Simulation summary

| compound | symmetry | system | functional | result |
|---|---|---|---|---|
| Be2CdGe5As2Te2 | P-4m2 | - | r2SCAN+rVV10 | magnetization M 0.0 μB per atom |
| FrPaO3 | Pm-3m | - | DFT (r2SCAN) | K0 141 GPa |
| (AsH3)(H2S)3(As4S4)4 | P1 | - | a fit to the RPA's screening (on r2SCAN's bands) | range-separation parameter 1.20 Å⁻¹ |
| Zn6Ga11Al3Ge6N26 | P3 | C on N's site | the study of a defect (r2SCAN, against HSE06's band edges) | ΔHf of the defect at EF = E_VBM + Eg/2 in its most favorable growth limit 2.26 eV |
| Ni3RhAs4Se4 | P1 | - | DFT (r2SCAN) | highest magnetic moment on any atom 0.61 μB; magnetic polarization J 0.00 T; magnitude of the spin polarisation P at the Fermi energy 0.00 %; energy by which FM order is favored over the best competing order -8 meV per magnetic atom |
| CdS2 | Pnnm | - | the study of doping limits (r2SCAN+rVV10, against HSE06's band edges) | EC − EF at the n-type doping limit 0.68 eV |
| TlCa2Mo2ReO12 | C2/c | - | DFT (r2SCAN) | magnetization M 0.0 μB per atom |
| Sr2P | R-3m | - | DFT (r2SCAN) | atomic volume 42 A^3/atom |